InGaN2 in P-4m2 was studied in DFT (LDA), where its mixing enthalpy with respect to F-43m GaN and F-43m InN equals 36.41 meV/atom.
Within rSCAN, luzonite-type InGa3N4 (remark: doubtful: it includes the strain energy of another functional's geometry) is found to have a mixing enthalpy with respect to F-43m GaN and F-43m InN of 45.34 meV/atom.